{"formula": "ordered In0.25Al0.75P", "sg": "#215", "case": "indium-site bismuth, ordered alloy", "xc": "DFT-HSE06", "distance from the Bi atom to its nearest neighbour, P (charge +2) [Å]": 2.58, "displacement of the Bi atom from the lattice site (charge +2) [Å]": 0.01, "distance from the Bi atom to its nearest neighbour, P (charge +1) [Å]": 2.63, "displacement of the Bi atom from the lattice site (charge +1) [Å]": 0.00, "distance from the Bi atom to its nearest neighbour, P (charge 0) [Å]": 2.70, "displacement of the Bi atom from the lattice site (charge 0) [Å]": 0.01}
{"formula": "monoclinic Ga2O3", "case": "gallium-site palladium, 6-fold O-coordinated Ga site, mean distance 2.00 Å, total magnetic moment 0 μB for q = +1 and 1 μB for q = 0", "xc": "DD-r²SCAN + one-dimensional multiphonon theory with HSE06 coupling", "remark": "the host also self-traps holes; such values missed their lab check badly, and real capture can be far faster", "direct multiphonon capture cross-section at 300 K (hole capture at charge 0) [cm²]": 5.3e-21}
{"formula": "Cu", "sg": "#225", "case": "substitutional-interstitial V-O pair (V on the Cu site), supercell of 108 sites, pair distance 1.80 Å, 4 shared host neighbours, O with 5 neighbouring Cu", "xc": "DFT-r2SCAN", "magnetic moment of V [μB]": 1.66, "magnetic moment of O [μB]": 0.05}
{"formula": "cubic O3Y2", "sg": "#206", "case": "hydrogen interstitial neighboring yttrium-site zirconium, charge -1, spin 1/2, on the Y site with 6 O at a mean 2.28 Å, about C1 symmetry, nucleus: O with 1 Zr at 2.15 Å and 3 Y at 2.26 to 2.36 Å, 2.15 Å from the atom with the most spin", "xc": "DD-PBE0 on HSE06 geometries", "isotropic ¹⁷O hyperfine coupling a [MHz]": -7.96, "axial ¹⁷O hyperfine coupling b (A∥ = a + 2b) [MHz]": -3.94, "quadrupole coupling eQVzz/h of ¹⁷O [MHz]": -0.79, "net spin on the atom (in its Voronoi cell) [electrons]": 0.060}
{"formula": "wurtzite OZn", "case": "oxygen vacancy neighboring zinc-site silver, minimum-energy configuration at every charge state", "xc": "DFT-HSE06", "remark": "a charge isn't stable at this strain; not checked against measurements", "change in formation energy at -2% biaxial strain in the (001) plane (charge +2, Fermi level at the valence band top) [meV]": 494}
{"formula": "O2(ads) on CO-precovered Ru(0001) with a CO areal density of 5.9 × 10^14 cm⁻²", "case": "in-plane cell area 1.02 nm²", "xc": "rev-vdW-DF2", "remark": "an adsorbed state may be short-lived", "net Bader charge on the adsorbate [e]": -0.85, "work function change on adsorption [eV]": 0.12, "highest harmonic wavenumber of the adsorbate [cm-1]": 619}
{"formula": "AlTi", "sg": "#123", "case": "free-standing (110) slab, 1.27 nm thick,, slab of 9 atomic layers with two Al-terminated surfaces, Miller indices based on the 4-atom cell", "xc": "DFT-r2SCAN", "relaxed interlayer spacing (layers 1 and 2 from the top) [Å]": 1.292, "relaxed interlayer spacing (layers 2 and 3 from the top) [Å]": 1.420, "relaxed interlayer spacing (layers 3 and 4 from the top) [Å]": 1.421}
{"formula": "hydrogen-passivated Ge(100)-2×1 surface with a single H on every dimer atom", "case": "N atom (in C4H13N2Si; bonded to 2 C and Si; one of 2 alike) of the adsorbed product of the step Ge-H* + SiH(NMe2)3 → Ge-SiH(NMe2)2* + HNMe2, coverage = 0.78/nm2", "xc": "r²SCAN ΔSCF on r²SCAN+rVV10 geometries", "remark": "its lab check passed, but had no case like this; the product may have lower forms", "core-level N 1s binding energy (from the vacuum level of the adsorbate-free surface, calibrated to one measured line) [eV]": 402.88}
{"formula": "initially unpassivated niobium (110) surface with bromine adsorbed to an areal density of 6.5 atoms/nm²", "case": "surface area of 0.92 nm² per cell", "xc": "rev-vdW-DF2//r²SCAN+rVV10", "remark": "r2SCAN+rVV10 missed its lab check on level shifts", "work function [eV]": 4.20, "change in work function from the unmodified surface [eV]": -0.52}
{"formula": "ZnO (wurtzite), Ce content 2.08% of cation sites, compensating cation vacancies 2.08% of cation sites", "case": "zero external stress, single Zn46CeO48 SQS cell, concerted ferroelectric switching via layered hexagonal geometry", "xc": "DFT (LDA)", "remark": "not checked against measurements", "switching barrier [meV per formula unit]": 125.4, "energy of the reversed state relative to the start, with the dopants left in place [meV per formula unit]": -0.1, "spontaneous polarization (half the charge switched along c) [μC/cm²]": 91.5}
{"formula": "InAlP2 (P-4m2) with Ge replacing 6.25% of the P atoms, i.e. 1.4×10²¹ Ge atoms per cm³", "case": "ordered alloy, periodic dopants in charge state q = 0, undoped lattice parameters from r2SCAN, w/o SOC", "xc": "HSE06 on r²SCAN geometries", "remark": "not checked against measurements; its carriers are neither clearly free nor bound", "energy of the conduction valley at 0.21 of the way from Γ to Z relative to the band edge (undoped host) [eV]": 0.136, "change on doping in the energy of the conduction valley at 0.21 of the way from Γ to Z relative to the band edge [eV]": 0.012, "energy of the conduction valley at R relative to the band edge (undoped host) [eV]": 0.327, "change on doping in the energy of the conduction valley at R relative to the band edge [eV]": 0.010}
{"formula": "SiCl4 on Si-terminated CoSi2(111) with a preadsorbed CO density of 3.6 × 10¹⁴ cm⁻²", "case": "in-plane cell area 1.12 nm²", "xc": "RPBE//rev-vdW-DF2", "remark": "the same calculation in rev-vdW-DF2 missed its lab check on clean surfaces", "adsorption energy (negative if bound) [eV]": 0.35, "change in adsorption energy from the clean surface (positive if weaker) [eV]": 0.13}